Calculations on the monoclinic HgCdO<sub>2</sub>(100)/tetragonal SnO<sub>2</sub>(110) interface with r2SCAN+rVV10 yield a work of separation of 0.96 J/m², a shortest distance across of 2.10 Å and an interface dipole of -0.55 eV.

Calculations on the Pb(111)–α-MoB-structured MoB(110) interface with r2SCAN+rVV10 yield a work of separation of 1.64 J/m², a work of adhesion (at most twice the metal's surface energy) of 0.93 J/m², a contact angle of 0 degrees and a spacing of 2.17 Å.

Calculations on TiN(001) on La2O3(0001) (A-type sesquioxide structure) with r2SCAN+rVV10 (remark: this method failed a lab check: a work of adhesion's change between two substrates) yield a work of separation of 0.91 J/m², a work of adhesion (at most twice the metal's surface energy) of 0.91 J/m² and a contact angle of 119 degrees.

Calculations on I41md NbP(101) on P63/mmc Sc2O2S(0001) with r2SCAN+rVV10 (remark: this method failed a lab check: work of separation) yield a work of separation of 1.14 J/m².

With r2SCAN+rVV10, we obtain for the hexagonal Hf<sub>5</sub>Al<sub>3</sub>N(0001)/hexagonal Mo<sub>2</sub>GaC(0001) interface a work of separation of 5.04 J/m², a shortest distance across of 2.65 Å and a contact potential of -0.19 eV.

With r2SCAN+rVV10, we obtain for In(101) on NaCl(001) (rock salt structure) (remark: this method failed a lab check: a work of adhesion's change between two substrates) a work of separation of 0.25 J/m², a work of adhesion (at most twice the metal's surface energy) of 0.25 J/m² and a contact angle of 121 degrees.

With r2SCAN+rVV10, we obtain for the tetragonal Rb<sub>2</sub>CaH<sub>4</sub>(001)/tetragonal InGaSb<sub>2</sub>(001) [zincblende (100)] interface a work of separation of 0.51 J/m², a shortest distance across of 1.79 Å and an interface dipole of -2.63 eV.

Calculations on the Cd(0001)–HfO<sub>2</sub>(210) (polar orthorhombic hafnia type) interface with r2SCAN+rVV10 (remark: this method failed a lab check: a work of adhesion's change between two substrates) yield a work of separation of 0.75 J/m², a work of adhesion (at most twice the metal's surface energy) of 0.75 J/m² and a contact angle of 51 degrees.

With r2SCAN+rVV10, we obtain for the In(101)–TaN-ended ε-Fe2N-structured Ta<sub>2</sub>N(−12−11) interface a work of separation of 2.32 J/m², a work of adhesion (at most twice the metal's surface energy) of 1.03 J/m², a contact angle of 0 degrees and a spacing of 2.29 Å.

Calculations on the cubic YAg(100)/orthorhombic GeAsSe(001) interface with r2SCAN+rVV10 (remark: this method failed a lab check: work of separation) yield a work of separation of 3.09 J/m².

Calculations on P4/nmm TaMoN(001) on Fm-3m Ag(100) with r2SCAN+rVV10 yield a work of separation of 1.50 J/m², a shortest distance across of 2.42 Å and a contact potential of -1.62 eV.

Calculations on Pm-3m BaMoO3(100) on I4/mcm Fe2B(101) with r2SCAN+rVV10 yield a work of separation of 2.73 J/m², a shortest distance across of 1.88 Å and a contact potential of -0.86 eV.